Q: What does r2SCAN give for a calcium-for-iridium substitution (CaIr) in IrGe₄ (P3₁21, no. 152) (1 out of 6)?
A: The mean distance from the doped site to its 8 nearest neighbours is 3.176 Å and the change in volume per atom is 5.015 %.

Q: What does r2SCAN give for a tantalum-for-calcium substitution (TaCa) (site 2 of 3) in breyite (calcium metasilicate) (1 out of 6) (remark: doubtful: the result may have an error that comes from the set-up or the analysis)?
A: The mean distance from the doped site to its 8 nearest neighbours is 2.510 Å.

Q: What does rVV10 give for a silver-for-zirconium substitution (AgZr) in ZrS₃ (zirconium trisulfide) (P2₁/m, no. 11) (1 out of 8)?
A: The mean distance from the doped site to its 8 nearest neighbours is 2.822 Å and the change in volume per atom is 1.968 %.

Q: What does HSE06 give for a cobalt-for-calcium substitution (Co(Ca)) in CaV₂O₅ (P2₁/m, no. 11) (1 out of 4) (remark: doubtful: the result may have an error that comes from the set-up or the analysis)?
A: The mean distance from the doped site to its 8 nearest neighbours is 2.419 Å.

Task: estimate the PBEsol result for a titanium-for-barium substitution (TiBa) in scheelite-type barium tungstate (I4₁/a, no. 88) (1 out of 4).
Answer: mean distance from the doped site to its 8 nearest neighbours 2.472 Å and change in volume per atom -4.568 %

Q: What does r2SCAN give for a tungsten-for-ruthenium substitution (WRu) in B2 ruthenium aluminide (1 out of 32) (remark: doubtful: the result may have an error that comes from the set-up or the analysis)?
A: The mean distance from the doped site to its 8 nearest neighbours is 2.684 Å.

Task: estimate the HSE06 result for Bi-site Al in tetragonal zircon VBiO4 (I41/amd, #141) (1 in 6) (remark: doubtful: the result may have an error that comes from the set-up or the analysis).
Answer: mean distance from the doped site to its 8 nearest neighbours 2.463 Å

Q: What does r2SCAN give for a lutetium-for-calcium substitution (LuCa) in CaWO₄ (calcium tungstate) (C2/c, no. 15) (1 out of 4)?
A: The mean distance from the doped site to its 8 nearest neighbours is 2.330 Å.

Q: What does r2SCAN give for a vanadium-for-chromium substitution in Cr₂Mn₃Al (P4/mmm, no. 123) (1 out of 8) (remark: doubtful: the cells may be in different spin or electronic states, so their differences needn't come from the stated change)?
A: The mean distance from the doped site to its 8 nearest neighbours is 2.419 Å.

Q: What does r2SCAN give for a scandium-for-strontium substitution (ScSr) in SrCu₂B₂O₆ (I4/mcm, no. 140) (1 out of 4) (remark: not the ground state; doubtful: the result may have an error that comes from the set-up or the analysis)?
A: The mean distance from the doped site to its 8 nearest neighbours is 2.415 Å.